Calculated properties

* CuMnSb (I-4m2), +1% uniaxial strain along [110]: PBE net magnetic moment 0.00 μB/atom
* La₂CoCuSb₄ (P4̄m2, No. 115), (001)-plane biaxial strain: +1.5%: r²SCAN+rVV10 (remark: doubtful) net magnetic moment 0.23 μB/atom
* cubic LaCoO₃: PBEsol (remark: doubtful) net magnetic moment 0.31 μB/atom; vs lab value: LaCoO3 (perovskite, pseudocubic): saturation moment per atom 0.7 μB (10 K, per Co, at 25 kOe in plane; epitaxial film, tensile-strained on SrTiO3/Si(100), SQUID magnetometry)
* Hf2ZrVSe8 (P-3m1): HSEsol net magnetic moment 0.08 μB/atom
* NbMoCo₆ (P6̄m2, No. 187), -2.25% strain applied along the [0001] axis: PBEsol (remark: doubtful) net magnetic moment 0.05 μB/atom
* FePtNi₆ (P4/mmm, No. 123), +3% [100] uniaxial strain, lateral dimensions fixed: PBEsol net magnetic moment 0.84 μB/atom
* Fe3CoPtNi (P3m1), -0.75% biaxial strain in the (0001) plane: PBEsol net magnetic moment 1.64 μB/atom
* MnNiTi₂O₆ (R3, No. 146), under +3.38% shear between [112̄0] and [0001]: PBEsol+U net magnetic moment 0.30 μB/atom
* CoBr2, sheet: LDA net magnetic moment 0.96 μB/atom
* Mg3Ni20P6 (Fm-3m): PBE net magnetic moment 0.00 μB/atom
* BaCrO₂ (P4/mmm, No. 123): PBE+U net magnetic moment 0.00 μB/atom
* HfNbTi₂O₈ (Cmm2, No. 35), under +3% shear between [100] and [001]: WC net magnetic moment 0.05 μB/atom